Computed values

Crystal  Space group  Theory  Magnetic moment per atom [μ_B/atom]
MgFeCo₂  Fm3̄m, #225  DFT (PBE)  1.21
NbWSi  Pnma, #62  DFT (PBE)  0.00
CsAl₂F₇  R3̄m, #166  DFT (PBE)  0.00
NiGa₅  I4/mcm, #140  DFT (r2SCAN)  0.00
CoRhP  P4/nmm, #129  DFT (r2SCAN)  0.00
Ba₃IBr₂F₃  P4/nmm, #129  DFT (r2SCAN)  0.00
Li₃Ba₂TaN₄  C2/c, #15  DFT (r2SCAN)  0.00
LaOs₆B₂C  I4/mmm, #139  DFT (PBE)  0.00
Ca₃Ag₂  R3̄, #148  DFT (r2SCAN)  0.00
Ra₂PdTeO₆  C2/m, #12  DFT (r2SCAN)  0.00
SrAg4In4  P4/nbm  DFT (r2SCAN)  0.00
CoSiTe  P2₁/c, #14  DFT (r2SCAN)  0.00
MnSc₂CrO₇  C2/m, #12  DFT (r2SCAN)  0.45
YScO3  R3c  DFT (r2SCAN)  0.00
Nb2VAlB8  P6/mmm  DFT (r2SCAN)  0.00
CaLa₂MnO₆  P2₁/c, #14  DFT (PBE)  0.00